TaN in P-6m2, free-standing 1.3 nm thick (0001) film, 9 atomic layers, both faces Ta-terminated, with 6.7 N atoms/nm² adsorbed in an ordered layer on the top face, 300 K, current along [11-20], by projection on atomic spheres; r²SCAN (remark: a slightly lower magnetic state may exist); G_layer/G_total (ballistic, layer 6 from the top, N) 0.3 %; G_layer/G_total (ballistic, layer 7 from the top, Ta) 5.5 %; G_layer/G_total (ballistic, layer 8 from the top, N) 2.2 %; G_layer/G_total (ballistic, layer 9 from the top, Ta) 52.0 %
clean Al(111) surface, Si atom (bonded to H and 3 Cl, and to Al of the surface) of intact adsorbed SiHCl3, θ = 0.91 nm⁻²; PBEsol ΔSCF on r²SCAN+rVV10 geometries (remark: not checked against measurements; partly dissociated, with a bond stretched by over 18%; at best metastable, as a reacted form is lower); ΔBE(Si 2p3/2) vs. Si bonded to H and 3 Cl in SiHCl₃(g) (adsorbate-free surface work function added) -4.35 eV
HfO₂ in the polar orthorhombic Pca2_1 structure with S substituted on 3.12% of the anion sites, zero stress, Hf₃₂O₆₂S₂ supercell, homogeneous switching with the polar and spacer layers exchanging roles; r²SCAN+rVV10; mean distance moved by the anions relative to the cations 0.592 Å; effective charge of an anion over its travel -1.94 e
the gas-phase protolysis SiH(CH3)(OCH3)2 + CH3OH → SiH(OCH3)3 + CH4; ωB97X-D3(BJ); new Si–O bond length in the first product 1.64 Å; first-product Mayer bond order for the newly created Si–O bond 1.15; q_Si (Hirshfeld, product 1) 0.50 e; H-C distance (new bond, second product) 1.10 Å; Mayer bond order of the new H-C bond in the second product 1.00
interstitial H in amorphous In2O3 (in cells of 150 atoms), 150-atom model no. 4; r²SCAN + transition-state theory (remark: a learned potential made the glass; not checked against measurements); ratio of proton to deuteron diffusion coefficients at 100 °C 1.6; ratio of proton to deuteron diffusion coefficients at 200 °C 1.7; ratio of proton to deuteron diffusion coefficients at 300 °C 1.6; ratio of proton to deuteron diffusion coefficients at 400 °C 1.6
gas-phase dissociation MnCp(CO)(NH3) → MnCp(CO) + NH3; r²SCAN-D4//ωB97X-D3(BJ) (remark: not checked against measurements; a ground state's spin is unsure); energy required to break the bond at T = 0 K 0.80 eV
SnF4(001), top Sn atom (originally bonded to 6 F) carrying 4 CH3COO (the surface has 4 F fewer), 1.65 nm² cell; r²SCAN+rVV10; Bader partial charge on the tin atom 2.63 e; Σq_Bader over the ligands -2.27 e; outward displacement Δz of the tin atom 2.68 Å; bond length from the Sn atom to its nearest bonded surface atom 2.16 Å; number of bonds still linking the Sn atom to the surface 1
reaction Rh(C2H4)2(acac)* → Rh(CH3C(O)CHC(CH2)O)(C2H4)2* + H* on Rh(211) precovered with 5.6 CH3 per nm², 1.78 nm² cell, acac: acetylacetonate; harmonic transition-state theory on optB88-vdW//rev-vdW-DF2 (remark: the same calculation in rev-vdW-DF2 missed its lab check on clean surfaces' barriers; may be too fast, as any rise to the separated fragments isn't counted); lg(k_fwd/s⁻¹) at 200 °C 5.3; lg(k_fwd/s⁻¹) at 300 °C 6.5; lg(k_fwd/s⁻¹) at 400 °C 7.4; log10 of the reactive sticking coefficient at 300 °C, neglecting site blocking by the layer -4.7
Cu₂O (red copper oxide) in Pn-3m, H–Na defect pair (Hᵢ–Na(Cu)), defect charge +1, C1 point symmetry; HSE06 at r²SCAN's lattice (remark: the structure may be metastable in r2SCAN); H–O bond length at the defect 0.974 Å
MoC in P-6m2, Ir migration by the vacancy mechanism, on Mo's site, paired with a vacancy of Mo; r²SCAN (remark: not checked against measurements; activation energies built on it missed their lab check); activation energy for migration in the [001] direction 3.52 eV; upper bound on the barrier to 3D long-range migration, Em 3.85 eV; highest transition-state energy among the impurity hops, referenced to the ground-state impurity–vacancy complex 1.82 eV
wurtzite aluminium nitride in P6₃mc, H–Y defect pair (Hᵢ–Y(Al)), charge state +1; r²SCAN (remark: such values missed their lab check); initial-state shift in N 1s core-electron binding energy (ΔCEBE) from its perfect-crystal value, for a single atom 0.6 Å from the defect center 1.80 eV; initial-state shift in N 1s core-electron binding energy (ΔCEBE) from its perfect-crystal value, for a single atom 2.9 Å from the defect center 1.04 eV; initial-state N 1s core-level binding-energy shift relative to the perfect crystal (single atom 3.1 Å from the defect center, lower value of the 2 inequivalent sites at that distance) 0.22 eV; initial-state N 1s core-level binding energy shift relative to the pristine crystal, averaged over 3 atoms at 3.1 Å from the defect center (higher value of 2 inequivalent site types at that distance) 0.70 eV; mean N 1s BE shift vs. defect-free bulk in the initial-state approximation (2 atoms 3.2 Å from the defect centre, lower-valued of 2 groups at this distance) 0.08 eV; initial-state N 1s core-level binding energy shift relative to the pristine crystal, averaged over 2 atoms at 3.2 Å from the defect center (higher value of 2 inequivalent site types at that distance) 0.49 eV
N-decorated regular C-C bond near the interface of SiO₂ on polar 4H-SiC faces, model 4, interface 1 (SiO₂ on the silicon face, (0001), of 4H-SiC), 1.1 Å into the 4H-SiC; r²SCAN (remark: one site in one model; one charge is only metastable; the passivant doesn't stay bonded at the defect; the defect moves or rebonds away from this site; includes a wider rearrangement of the stack; the same calculation in HSE06 missed its lab check); thermodynamic charge-state transition energy (+2/+1) measured from the valence band top of 4H-SiC -0.76 eV